DFT results

Calculations on Sn$_2$Ge$_2$SeS$_2$Te [Pm, no. 6] with HSE (remark: doubtful: it includes the strain energy of another functional's geometry) yield a mixing energy relative to Sn$_2$Ge$_2$Se$_3$Te and Sn$_2$Ge$_2$S$_3$Te in the Pm structure of 4.507 meV per atom.

With LDA, we obtain for Sn$_2$Ge$_2$Se$_2$STe [Pm, no. 6] (remark: doubtful: it includes the strain energy of another functional's geometry) a mixing energy relative to Sn$_2$Ge$_2$Se$_3$Te and Sn$_2$Ge$_2$S$_3$Te in the Pm structure of 0.105 meV per atom.